We ran r2SCAN+rVV10 on monoclinic La₆SbAs₃P₂ in No. 12 and found that its small-sphere absorption in water over the 400–700 nm range is 10 μm²/μm³ and its small-sphere absorption in water over the 700–1350 nm range is 4.8 μm²/μm³. We ran r2SCAN+rVV10 on La3SbS2 in Immm and found that its small-sphere absorption in water over the 400–700 nm range is 14 μm²/μm³ and its small-sphere absorption in water over the 700–1350 nm range is 22 μm²/μm³. We ran DFT-r2SCAN on Hf2TiIr2In3 in Amm2 and found that its small-sphere absorption in water over the 400–700 nm range is 12 μm²/μm³ and its small-sphere absorption in water over the 700–1350 nm range is 3.5 μm²/μm³. We ran DFT-r2SCAN on orthorhombic Ir₂Y₇Te₂ in No. 44 and found that its small-sphere absorption in water over the 400–700 nm range is 17 μm²/μm³ and its small-sphere absorption in water over the 700–1350 nm range is 6.9 μm²/μm³. When orthorhombic AuLaGe₃ in No. 63 is calculated with DFT-r2SCAN, the small-sphere absorption in water over the 400–700 nm range is 13 μm²/μm³ and the small-sphere absorption in water over the 700–1350 nm range is 3.5 μm²/μm³. We ran DFT-r2SCAN on Sc3NiRh2Sn3 in P-62m and found that its small-sphere absorption in water over the 400–700 nm range is 12 μm²/μm³ and its small-sphere absorption in water over the 700–1350 nm range is 4.5 μm²/μm³. We ran DFT-r2SCAN on tetragonal Pd₃Mn in No. 139 and found that its small-sphere absorption in water over the 400–700 nm range is 14 μm²/μm³ and its small-sphere absorption in water over the 700–1350 nm range is 4.9 μm²/μm³. When hexagonal CdCuDy in No. 189 is calculated with DFT-r2SCAN, the small-sphere absorption in water over the 400–700 nm range is 21 μm²/μm³ and the small-sphere absorption in water over the 700–1350 nm range is 7.2 μm²/μm³. When monoclinic Sn₄Ir₂La₃ in No. 12 is calculated with DFT-r2SCAN, the small-sphere absorption in water over the 400–700 nm range is 15 μm²/μm³ and the small-sphere absorption in water over the 700–1350 nm range is 5.7 μm²/μm³. We ran DFT-r2SCAN on HfTiSi2 in Pmn21 and found that its small-sphere absorption in water over the 400–700 nm range is 15 μm²/μm³ and its small-sphere absorption in water over the 700–1350 nm range is 4.9 μm²/μm³. When Sn in I41/amd is calculated with DFT-r2SCAN, the small-sphere absorption in water over the 400–700 nm range is 4.8 μm²/μm³ and the small-sphere absorption in water over the 700–1350 nm range is 1.2 μm²/μm³. We ran DFT-r2SCAN on B2 CoHf in No. 221 and found that its small-sphere absorption in water over the 400–700 nm range is 9.8 μm²/μm³ and its small-sphere absorption in water over the 700–1350 nm range is 8.1 μm²/μm³. We ran DFT-r2SCAN on tetragonal RhRu₂Zr₃ in No. 123 and found that its small-sphere absorption in water over the 400–700 nm range is 12 μm²/μm³ and its small-sphere absorption in water over the 700–1350 nm range is 5.6 μm²/μm³. We ran DFT-r2SCAN on hexagonal Zn₄AuSc in No. 191 and found that its small-sphere absorption in water over the 400–700 nm range is 16 μm²/μm³ and its small-sphere absorption in water over the 700–1350 nm range is 4.0 μm²/μm³. When tetragonal AlWTi₂ in No. 123 is calculated with DFT-r2SCAN, the small-sphere absorption in water over the 400–700 nm range is 11 μm²/μm³ and the small-sphere absorption in water over the 700–1350 nm range is 4.1 μm²/μm³. When monoclinic ZnPd₈Ti₂ in No. 12 is calculated with DFT-r2SCAN, the small-sphere absorption in water over the 400–700 nm range is 10 μm²/μm³ and the small-sphere absorption in water over the 700–1350 nm range is 4.0 μm²/μm³. When TiFe6Ge6 in P6/mmm is calculated with DFT-r2SCAN, the small-sphere absorption in water over the 400–700 nm range is 11 μm²/μm³ and the small-sphere absorption in water over the 700–1350 nm range is 4.1 μm²/μm³. We ran DFT-r2SCAN on Y4IrIn3 in P4/mmm and found that its small-sphere absorption in water over the 400–700 nm range is 17 μm²/μm³ and its small-sphere absorption in water over the 700–1350 nm range is 6.4 μm²/μm³. We ran DFT-r2SCAN on monoclinic Al₂Mg₃Ba in No. 12 and found that its small-sphere absorption in water over the 400–700 nm range is 14 μm²/μm³ and its small-sphere absorption in water over the 700–1350 nm range is 5.4 μm²/μm³. When tetragonal CdPt₅Sb in No. 123 is calculated with DFT-r2SCAN, the small-sphere absorption in water over the 400–700 nm range is 14 μm²/μm³ and the small-sphere absorption in water over the 700–1350 nm range is 3.5 μm²/μm³. We ran DFT-r2SCAN on tetragonal BiPd₂Sc₅ in No. 140 and found that its small-sphere absorption in water over the 400–700 nm range is 18 μm²/μm³ and its small-sphere absorption in water over the 700–1350 nm range is 6.8 μm²/μm³. When orthorhombic RuWP in No. 62 is calculated with DFT-r2SCAN, the small-sphere absorption in water over the 400–700 nm range is 9.2 μm²/μm³ and the small-sphere absorption in water over the 700–1350 nm range is 3.3 μm²/μm³. When hexagonal AlHfB₄ in No. 191 is calculated with DFT-r2SCAN, the small-sphere absorption in water over the 400–700 nm range is 15 μm²/μm³ and the small-sphere absorption in water over the 700–1350 nm range is 8.0 μm²/μm³. When rhombohedral Mg₃Sr₂Ba₂ in No. 166 is calculated with DFT-r2SCAN, the small-sphere absorption in water over the 400–700 nm range is 39 μm²/μm³ and the small-sphere absorption in water over the 700–1350 nm range is 10 μm²/μm³. We ran r2SCAN+rVV10 on rhombohedral Sn₂AuSe in No. 166 and found that its small-sphere absorption in water over the 400–700 nm range is 11 μm²/μm³ and its small-sphere absorption in water over the 700–1350 nm range is 3.3 μm²/μm³. When cubic Ni₅Se₈ in No. 216 is calculated with DFT-r2SCAN, the small-sphere absorption in water over the 400–700 nm range is 22 μm²/μm³ and the small-sphere absorption in water over the 700–1350 nm range is 5.8 μm²/μm³. When tetragonal Ga₂CuRh₄Ni in No. 123 is calculated with DFT-r2SCAN, the small-sphere absorption in water over the 400–700 nm range is 15 μm²/μm³ and the small-sphere absorption in water over the 700–1350 nm range is 4.5 μm²/μm³. When tetragonal ZnAgLaSr in No. 99 is calculated with DFT-r2SCAN, the small-sphere absorption in water over the 400–700 nm range is 31 μm²/μm³ and the small-sphere absorption in water over the 700–1350 nm range is 5.8 μm²/μm³. We ran DFT-r2SCAN on NbVSi2As2 in P4mm and found that its small-sphere absorption in water over the 400–700 nm range is 6.6 μm²/μm³ and its small-sphere absorption in water over the 700–1350 nm range is 3.0 μm²/μm³. When YZnF6 in Fm-3m is calculated with DFT-r2SCAN, the small-sphere absorption in water over the 400–700 nm range is 7.8 μm²/μm³ and the small-sphere absorption in water over the 700–1350 nm range is 24 μm²/μm³. When orthorhombic NbTaGe in No. 62 is calculated with DFT-r2SCAN, the small-sphere absorption in water over the 400–700 nm range is 12 μm²/μm³ and the small-sphere absorption in water over the 700–1350 nm range is 4.2 μm²/μm³. When orthorhombic PtCa₂Ge₃ in No. 69 is calculated with DFT-r2SCAN, the small-sphere absorption in water over the 400–700 nm range is 12 μm²/μm³ and the small-sphere absorption in water over the 700–1350 nm range is 8.5 μm²/μm³.